Computed values

## ZnF2(101), 1.32 nm² cell
HSE06-D3(BJ)//r²SCAN+rVV10 results
valence band maximum of the slab relative to vacuum: -9.40 eV
lowest unoccupied state of the slab, referenced to the vacuum level: -3.68 eV

## rearranged form of bare β-Si3N4(0001), one impact of a neutral 5 eV H atom, incident along the normal, on a line that passes 1.78 Å from N 0.8 Å below the top and 0.46 Å from Si 1.9 Å below the top, slab at 0 K, depths below the host's highest atom, negative above it
r²SCAN molecular dynamics results
remark: one trajectory, not a mean
slab kinetic energy at 0.3 fs: 0.00 eV
slab kinetic energy at 2.3 fs: 0.00 eV
slab kinetic energy at 4.3 fs: 0.00 eV
slab kinetic energy at 6.4 fs: 0.01 eV
slab kinetic energy at 8.7 fs: 0.09 eV
slab kinetic energy at 10 fs: 0.25 eV

## α-Al2O3 (R-3c), Sc on Al's site, in its lowest form at each charge
HSE06 results
remark: the supercell may bias an open shell's anisotropy; not checked against measurements
ΔE^f (q = +1, E_F = E_v, hydrostatic, ΔV/V_0 = -1.5%): 230 meV
ΔE^f (q = +1, E_F = E_v, hydrostatic, ΔV/V_0 = +1.5%): -225 meV
change in defect formation energy at -2% biaxial strain in the (001) plane for charge state +1, with the Fermi level at the VBM: 577 meV
change in defect formation energy at +2% biaxial strain in the (001) plane for charge state +1, with the Fermi level at the VBM: -383 meV
strain-induced shift in formation energy for the lowest-energy defect orientation, uniaxial stress along [100], -1% strain, q = +1, E_F = E_VBM: 93 meV
strain-induced shift in formation energy for the lowest-energy defect orientation, uniaxial stress along [100], +1% strain, q = +1, E_F = E_VBM: -70 meV

## carbon (Fd-3m), (Sn_C + Cᵢ) complex, charge -2, Cs symmetry, local vibrational mode: the 4th highest of 6 found about its light atoms, mostly of atoms other than the defect's C
r2SCAN results
remark: the defect has a further local mode, which wasn't calculated
harmonic vibrational wavenumber: 1452 cm^-1
harmonic frequency with one ¹²C atom 1.32 Å from the defect's C replaced by ¹³C: 1426 cm^-1